ilmenite-type ZnSnO₃, under uniaxial strain of -3% in the [0001] direction, other dimensions fixed
functional: rigid-ion Morse (force field)
strain energy E_s: 7.790 meV atom⁻¹
uniaxial normal stress (compression negative): -7.649 GPa

RbYbSe₂ (rubidium ytterbium selenide) [R-3m], -1% (0001) biaxial strain
functional: OFR2
remark: 4f levels left out
strain energy E_s: 1.742 meV atom⁻¹
average in-plane normal stress (+ tensile, − compressive): -0.915 GPa

Sr₄AuZn₃ intermetallic [Pmm2], -2% (001) biaxial strain
functional: DFT-r2SCAN
remark: doubtful
strain energy E_s: 3.058 meV atom⁻¹

Al4CO4 [Cmc21], +1% uniaxial strain along [001]
functional: DFT-PBEsol
strain energy E_s: 0.548 meV atom⁻¹
uniaxial normal stress (compression negative): 1.506 GPa